Formula, Symmetry, System, Method, Remark, Result
InMgCa(10-10) surface, "P-62m, no. 189", 20.7 Å film, HSE06 hybrid DFT, doubtful, N(E) within ~0.2 eV of EF 0.474 states/eV per atom
Al₂GaMg₂(001) surface, "P2/m, no. 10", 20.7 Å film, MS-B86bl, -, work function Φ 3.85 eV